| Formula | Symmetry | System | Method | Remark | Computed band gap [eV] | experiment |
|---|---|---|---|---|---|---|
| Cd4SeS3 | Cmmm, no. 65 | - | mTASK | - | 0.90 | - |
| CdTiSeO6 | P-31c | on the lattice of CdTiTeO6 | DFT-r2SCAN | - | 1.86 | - |
| Tl2ZnS2 | Ibam, no. 72 | - | DFT-PBEsol | - | 0.87 | - |
| Cu2ZnO3 | P-3m1, no. 164 | - | DFT-HSE06 | - | 0.00 | - |
| BaAu2 | P6/mmm, no. 191 | - | SOGGA11 | - | 0.00 | - |
| Sc2PtPdGa2 | P-6m2 | - | PBEsol+DMFT | - | 0.00 | - |
| Cd3Hg2Se2Te3 | Cm | +1.6% biaxial strain in the (001) plane | HSEsol | - | 0.18 | - |
| In3TiSn2N2 | P3m1, no. 156 | - | r²SCAN+SOC | - | 0.00 | - |
| PtNi4 | I4/mmm | no spin | DFT-HSE06 | - | 0.00 | - |
| TiAlMo5 | Fmm2, no. 42 | - | HSE12 | - | 0.00 | - |
| In3Al4As4Bi3 | R3m, no. 160 | lattice parameters set to In3Al4As4Sb3 values | DFT-HSE06 | - | 0.00 | - |
| GaSc2N3 | Cmcm, no. 63 | - | DFT-HSE06 | - | 2.22 | - |
| TiCoAl2 | P4/mmm | - | DFT-HSE06 | - | 0.00 | - |
| Cs2La2TeSe3 | P3m1, no. 156 | +2% (11-20) biaxial strain | DFT-HSE06 | - | 2.29 | - |
| IrCoPbO6 | P-31c, no. 163 | - | DFT-HSE06 | - | 0.00 | - |
| Cr2S3Se | P3m1, no. 156 | +1% (0001) biaxial strain | HSE06+D3(BJ) | - | 0.48 | - |
| MgAgInTe3 | Cm, no. 8 | - | DFT-HSE06 | - | 1.21 | - |
| Cd6SnS3Se4 | Cm | - | DFT-HSE06 | doubtful | 0.42 | - |
| SiGe7 | P-4m2, no. 115 | at p = 1.5 GPa | DFT (LDA) | - | 0.25 | - |
| La2CoAg | R-3m | - | MVS | - | 0.00 | - |
| La3Co7Pd2 | R-3m, no. 166 | lattice parameters set to La3Ir7Pd2 values | DFT-HSE06 | doubtful: the cell isn't fully relaxed | 0.00 | - |
| W2VS4Se2 | P3m1, no. 156 | AFM stacking of FM (10-10) layers | r²SCAN+D3(BJ) | - | 0.00 | - |
| NaBiTi2O6 | P4mm, no. 99 | - | DFT-HSE06 | - | 3.90 | Na0.5Bi0.5TiO3 (alloy, R3c): optical gap 3.03 eV (ceramic, UV-visible) |
| PbS2 | P4/nmm, no. 129 | - | DFT-HSE06 | - | 0.00 | - |